Calculated properties

Formula & System & Theory & Remark & Result \\
\hline
H-terminated Si(100)-(2×1), one H per dimer atom & etch step (*Ge)(*Si)(*SiH)SiF + HF(g) → (*Ge)(*Si)SiF2 + *SiH2 (HF breaking the Si-Si dimer bond; Ge in place of one of the site's Si neighbours), 1.18 nm^2 surface supercell & r²SCAN+rVV10 & not checked against measurements & adsorption energy before reaction (negative if bound) -0.38 eV; product energy with respect to the separated reactants -1.59 eV \\
a-SiO$_{2}$ with 4.1 OH/nm² & etch step (*O)3Si(OH) + HCl(g) → (*O)3SiCl + H2O(g) (HCl replacing OH), starting geometry around one Si atom: Si-O bonds of 1.60, 1.63, 1.64 and 1.64 Å, in a cell of 1.45 nm² & HSE06-D3(BJ)//r²SCAN+rVV10 & not checked against measurements; one patch of a glass that a learned potential made; one site of one small amorphous model; the surface is metastable, as it has a lower form & adsorption energy before reaction (negative if bound) -0.36 eV; overall reaction energy, separated reactants to separated products 0.16 eV; E$_{rxn}$ at the best site found, isolated reactants to isolated products 0.10 eV; ΔE from separated reactants to adsorbed products, prior to desorption 0.09 eV; desorption energy of the product molecule 0.06 eV \\